Computed values

Na₂CaCl₄ (C2/m) was studied in r²SCAN, where its average Na-site bond length (4 nearest neighbors) equals 2.739 Å.